GGA-PBE run on ScYCaTe₂Se₂ (space group P2/m) (remark: doubtful: it includes the strain energy of another functional's geometry) finished: mixing energy relative to CaY₂Te₂Se₂ and CaSc₂Te₂Se₂ in the P2/m structure = 10.37 meV atom⁻¹